At the r2SCAN+rVV10 level, acetic acid adsorbed on GaN(10-10), with one NH2 on each top Ga and one H on each top N (undissociated, 1.01 molecules/nm²) (remark: at best metastable, as a reacted form is lower in r2SCAN+rVV10) shows a deformation energy of the surface of 0.32 eV, an adsorbate contribution to the deformation energy of 0.50 eV, an interaction energy between the distorted adsorbate and distorted surface of -1.67 eV and a dispersion component of the adsorption energy from the nonlocal correlation functional of -0.23 eV.
According to r2SCAN+rVV10, SiHMe3 adsorbed on bare monoclinic HfO2(001) (undissociated, 0.95 molecules/nm²) (remark: the surface is metastable, as it has a lower form; at best metastable, as a reacted form is lower in r2SCAN+rVV10) has a deformation energy of the surface of 0.10 eV, an adsorbate contribution to the deformation energy of 0.08 eV, an interaction energy between the distorted adsorbate and distorted surface of -1.21 eV and a dispersion component of the adsorption energy from the nonlocal correlation functional of -0.37 eV.
At the r2SCAN+rVV10 level, PH3 on the fully Ge–H terminated Ge(110) surface (undissociated, 0.74 molecules/nm²) shows a deformation energy of the surface of 0.00 eV, an adsorbate contribution to the deformation energy of 0.00 eV, an interaction energy between the distorted adsorbate and distorted surface of -0.15 eV, a dispersion component of the adsorption energy from the nonlocal correlation functional of -0.10 eV, an adsorption ΔZPE of 0.02 eV and a highest harmonic vibrational frequency of the adsorbate of 2401 1/cm.
At the r2SCAN+rVV10 level, H2O2 adsorbed on hydroxylated bixbyite In2O3(111) with 3.4 × 10¹⁴ bridging OH per cm² (undissociated, 0.56 molecules/nm²) shows a deformation energy of the surface of 0.16 eV, an adsorbate contribution to the deformation energy of 0.14 eV, an interaction energy between the distorted adsorbate and distorted surface of -1.82 eV, a dispersion component of the adsorption energy from the nonlocal correlation functional of -0.19 eV, an adsorption ΔZPE of 0.06 eV and a highest harmonic vibrational frequency of the adsorbate of 2962 1/cm.
At the r2SCAN+rVV10 level, SiH(NMe2)3 adsorbed on fluorinated rutile TiO2(110), with 5.2 terminal F and 5.2 bridging F per nm² (undissociated, 0.87 molecules/nm²) (remark: the gap nearly closes, so it's sensitive to the cell and method; the surface is metastable, as it has a lower form; at best metastable, as a reacted form is lower in r2SCAN+rVV10) shows a deformation energy of the surface of 0.29 eV, an adsorbate contribution to the deformation energy of 0.13 eV, an interaction energy between the distorted adsorbate and distorted surface of -1.63 eV and a dispersion component of the adsorption energy from the nonlocal correlation functional of -0.50 eV.
At the r2SCAN+rVV10 level, pyridine adsorbed on β-Si3N4(10-10) with 4.5 NH2 and 4.5 NH per nm² (undissociated, 0.76 molecules/nm²) shows a deformation energy of the surface of 0.04 eV, an adsorbate contribution to the deformation energy of 0.00 eV, an interaction energy between the distorted adsorbate and distorted surface of -0.63 eV and a dispersion component of the adsorption energy from the nonlocal correlation functional of -0.33 eV.
At the r2SCAN+rVV10 level, InMe3 adsorbed on hydroxylated α-Al2O3(1-102), with 4.1 terminal OH and 4.1 bridging OH per nm² (undissociated, 0.82 molecules/nm²) shows a deformation energy of the surface of 1.21 eV, an adsorbate contribution to the deformation energy of 1.63 eV, an interaction energy between the distorted adsorbate and distorted surface of -4.22 eV and a dispersion component of the adsorption energy from the nonlocal correlation functional of -0.44 eV.
According to r2SCAN+rVV10, SiHMe3 adsorbed on fluorinated bixbyite Y2O3(111), with 3.1 bridging F per nm² (undissociated, 0.52 molecules/nm²) has a deformation energy of the surface of 0.10 eV, an adsorbate contribution to the deformation energy of 0.07 eV, an interaction energy between the distorted adsorbate and distorted surface of -1.05 eV and a dispersion component of the adsorption energy from the nonlocal correlation functional of -0.38 eV.
According to r2SCAN+rVV10, PH3 adsorbate on c(2×2) Cl/Cu(100), 0.5 ML Cl at fourfold hollows (undissociated, 0.99 molecules/nm²) has a deformation energy of the surface of 0.00 eV, an adsorbate contribution to the deformation energy of 0.00 eV, an interaction energy between the distorted adsorbate and distorted surface of -0.17 eV, a dispersion component of the adsorption energy from the nonlocal correlation functional of -0.12 eV, an adsorption ΔZPE of 0.02 eV and a highest harmonic vibrational frequency of the adsorbate of 2402 1/cm.
At the r2SCAN+rVV10 level, Ta(NtBu)(NEt2)3 adsorbed on hydroxylated wurtzite ZnO(0001), with 5.6 bridging OH per nm² (undissociated, 0.69 molecules/nm²) (remark: partly dissociated, with a bond stretched by over 18%; the slab has an unscreened polarization field; a bond of the surface opens) shows a deformation energy of the surface of 1.64 eV, an adsorbate contribution to the deformation energy of 2.64 eV, an interaction energy between the distorted adsorbate and distorted surface of -6.57 eV and a dispersion component of the adsorption energy from the nonlocal correlation functional of -1.27 eV.